{"formula": "monoclinic zirconium dioxide", "case": "Ga-N pair (Ga_Zr–N_O), charge +3, spin 1/2, on the O site with 3 Zr at a mean 2.09 Å, about C1 symmetry, nucleus: Zr with 6 O at 2.00 to 2.29 Å and 1 N at 2.79 Å, 2.79 Å from the atom with the most spin", "xc": "r²SCAN on HSE06 geometries", "remark": "the isotropic part lacks core polarization; in a test radical the isotropic part was over 25% off the all-electron value", "⁹¹Zr anisotropic hyperfine coupling constant b (A∥ = a + 2b) [MHz]": -2.13}
{"formula": "HZO", "sg": "No. 7", "case": "Mg-Ti pair (Mg_Hf–Ti_Hf), polar orthorhombic phase, Hf and Zr in alternate (001) planes, charge -1, spin 1/2, about C1 symmetry, nucleus: Zr with 7 O at 2.03 to 2.29 Å, 2.29 Å from the atom with the most spin", "xc": "HSE06", "remark": "this charge is never the stable one; the isotropic part lacks core polarization", "⁹¹Zr anisotropic hyperfine coupling constant b (A∥ = a + 2b) [MHz]": -0.22}
{"formula": "monoclinic hafnia", "case": "Sr-Zr pair (Sr_Hf–Zr_Hf), charge -1, spin 1/2, about C1 symmetry, nucleus: Zr with 7 O at 1.94 to 2.29 Å, part of the defect, 3.84 Å from the atom with the most spin", "xc": "r²SCAN on HSE06 geometries", "remark": "the isotropic part lacks core polarization; in a test radical the isotropic part was over 25% off the all-electron value", "⁹¹Zr anisotropic hyperfine coupling constant b (A∥ = a + 2b) [MHz]": -0.09}
{"formula": "cubic yttria", "sg": "No. 206", "case": "F-Zr pair (F_O–Zr_Y), charge -1, spin 1/2, on the Y site with 6 O at a mean 2.28 Å, about C1 symmetry, nucleus: Zr with 5 O at 2.07 to 2.44 Å, part of the defect, 3.94 Å from the atom with the most spin", "xc": "HSE06", "remark": "hardly checked against measurements for such a metal; the isotropic part lacks core polarization", "⁹¹Zr anisotropic hyperfine coupling constant b (A∥ = a + 2b) [MHz]": -0.19}
{"formula": "zircon-type ZrSiO4", "case": "Al-P pair (Al_Si–P_Si), charge +1, spin 1/2, about Cs symmetry, nucleus: Zr with 8 O at 2.12 to 2.34 Å, 2.34 Å from the atom with the most spin", "xc": "HSE06", "remark": "the isotropic part lacks core polarization", "⁹¹Zr anisotropic hyperfine coupling constant b (A∥ = a + 2b) [MHz]": 0.36}